Simulation summary

Crystal & Symmetry & Case & Functional & Remark & Result & experimental value \\
\hline
Ni$_2$Cu$_3$ & R$\bar{3}$m, #166 & (10$\bar{1}$1) face, 4.3 Å thick layer & DFT-PBEsol & - & average nearest-neighbor distance ⟨d$_{NN}$⟩ 2.371 Å; distance between the top and bottom atomic planes of the slab 3.349 Å; shortest interatomic contact 2.340 Å & - \\
diamond-cubic Ge & Fd-3m & (111) surface, 13.1 Å film, hydrogen-capped & DFT (LDA) & - & valence band maximum below the vacuum level 4.0 eV & - \\
stage-1 LiC$_6$ & - & copper replacing lithium, 1-in-6 doping, with -3% equibiaxial strain parallel to (0001) & DFT-PBEsol & - & lattice parameter along the a axis 4.180 Å; average nearest-neighbor distance at the 12-coordinate dopant site 2.635 Å; volumetric strain based on volume per atom 10.38 % & - \\
ordered Hf$_{0.5}$Ti$_{0.5}$C & Pmmn, #59 & molybdenum replacing titanium, 1-in-8 replacement & PW91 & - & electronic density of states near the Fermi level (within about 0.4 eV) 0.227 states/eV per atom & - \\
LiBeAs & P4/nmm, #129 & selenium replacing arsenic, 1-in-8 replacement & mBJ & doubtful & net magnetic moment of the simulation cell (spin only) 0.035 Bohr magnetons; largest local spin magnetic moment μ$_{spin}$ 0.001 Bohr magnetons & - \\
NbSiC2 & R3m & Bi substituting for Si, 1 in 7 & DFT-PBE & - & electronic density of states near the Fermi level (within about 0.4 eV) 0.385 states/eV per atom & - \\
ZrSe$_2$ & - & 2D sheet & RPBE & - & valence band maximum below the vacuum level 5.6 eV & - \\
ordered Cd$_{0.5}$Hg$_{0.5}$Se & P3m1, #156 & gold replacing cadmium, 1-in-9 replacement & DFT-PBE & doubtful: it includes the strain energy of another functional's geometry & ΔE$_{sub}$ 2.3 eV & - \\
ordered LiAgCl$_{1.5}$Br$_{0.5}$ & R3m, #160 & (11$\bar{2}$0) face, 3.8 Å thick layer & DFT-PBEsol & - & computed band gap 3.0 eV & - \\
TiSi & Cmmm, #65 & - & DFT-PBEsol & - & electronic density of states near the Fermi level (within about 0.4 eV) 0.595 states/eV per atom & - \\
CdInAlO$_4$ & Imma, #74 & thallium replacing cadmium, 1-in-4 replacement & vdW-DF2 & - & computed largest E$_g$ near the Fermi energy 0.730 eV; computed electronic gap between occupied and empty levels 0.000 eV & - \\
Y$_2$GaSn$_2$As & Amm2, #38 & (010) face, 6.6 Å thick layer & DFT-PBEsol & - & electronic density of states near the Fermi level (within about 0.2 eV) 0.710 states/eV per atom & - \\
AgAl$_5$ & P2/m, #10 & (001) face, 20.8 Å thick layer & DFT-PBEsol & - & work function Φ 4.1 eV & - \\
ordered PdPtGe$_{0.5}$Si$_{1.5}$ & Pm, #6 & neutral platinum vacancy (next to 2 Ge, 4 Pd and 4 Si), 32 atoms per supercell & DFT (r2SCAN) & - & electronic density of states near the Fermi level (within about 0.4 eV) 0.263 states/eV per atom & - \\
α-GeTe & R3m, #160 & (11$\bar{2}$0) face, 10.4 Å thick layer & DFT-PBEsol & - & electron affinity χ 4.3 eV & GeTe (R3m): electron affinity 4.2 eV (2e+20 carriers per cm³, from Al-Al2O3-GeTe junction, tunnelling) \\
zinc-blende GaN & F$\bar{4}$3m, #216 & (110) face, 6.4 Å thick layer & PBEsol+D3(BJ) & - & electron affinity χ 4.3 eV & GaN (wurtzite, P63mc): electron affinity 4.1 eV (298 K) \\